First-principles data

Formula & Space group & System & Method & Normalised kinetic energy distribution (KED) weight in the mode for a neighbouring N atom 1.32 Å away from the defect's N & Mode kinetic energy fraction on the defect N & Squared amplitude of the normalized mass-weighted eigenvector on a Ga atom 1.86 Å from the defect N \\
\hline
wurtzite GaN & P63mc & Fe on Ga's site next to interstitial N, charge 0, Cs symmetry, local vibrational mode: the 4th highest of 4, mostly of atoms other than the defect's N, in a phonon gap & r2SCAN & 0.68 & 0.10 & 0.09 \\